Simulation summary

Hg2AsCl2 (C2/m, no. 12), neutral As-site vacancy (V_{As}) (site 2 of 2), supercell size: 40 atoms by r2SCAN+D3(BJ) (remark: doubtful) -> net spin moment of the cell 0.977 μB
LN-type TiZnO3, substitutional Ag on the Zn site (Ag_{Zn}), 25% Ag doping by PBEsol+SOC -> net spin moment of the cell 0.993 μB, largest spin moment on one atom 0.377 μB, largest orbital moment on one atom, in size 0.110 μB
chromium platinum nitride (Cr3PtN) (Pm-3m, no. 221), substitutional B on the N site (B_{N}), 1/8 substitution by r2SCAN (remark: doubtful: the cells may be in different spin or electronic states, so their differences needn't come from the stated change) -> net spin moment of the cell 52.14 μB
Cu2AgPS4 (Pmn21, no. 31), substitutional Mo on the P site (Mo_{P}), 1/4 substitution by r2SCAN+D3(BJ) -> net spin moment of the cell 1 μB, largest spin moment on one atom 0.637 μB